Computed values

formula, symmetry, system, theory, result
Sb8Se3, C2/m, "neutral Sb-site vacancy (site 3 of 4), 44-atom simulation cell", LDA, density of states within about 0.4 eV of the Fermi energy 0.251 states/eV per atom
TiAlTa2C4, P2/m, "neutral Ti antisite on the Al site, 32-atom simulation cell", rev-vdW-DF2, density of states within about 0.4 eV of the Fermi energy 0.246 states/eV per atom
Pt6PdSn, P4/mmm, "neutral Sn antisite on the Pt site (next to 4 Pd and 8 Pt), 32-atom simulation cell", LDA, density of states within about 0.4 eV of the Fermi energy 0.912 states/eV per atom
hexagonal Co2P, -, "Co-site Au (4-fold site), on 1 of 18 sublattice sites", PBEsol, density of states within about 0.4 eV of the Fermi energy 0.886 states/eV per atom; electron spin polarization in an energy window around EF -36.34 %; net μ_spin per cell 6.591 μ_B; largest on-site spin moment 0.941 μ_B
orthorhombic RuB2, -, "Ru-site Sb, on 1 of 8 sublattice sites", PBEsol, density of states within about 0.4 eV of the Fermi energy 0.327 states/eV per atom
CdI2-type PdTe2, -, -, MGGAC, density of states within about 0.4 eV of the Fermi energy 0.443 states/eV per atom
Zr7CrN8, R-3m, "neutral Zr-site vacancy (site 1 of 4), 48-atom simulation cell", PBEsol, density of states within about 0.4 eV of the Fermi energy 0.287 states/eV per atom; electron spin polarization in an energy window around EF -11.47 %; net μ_spin per cell 5.715 μ_B; largest on-site spin moment 1.871 μ_B
Rb2NaHgF6, I4/m, -, HSE06, density of states within about 0.4 eV of the Fermi energy 0.280 states/eV per atom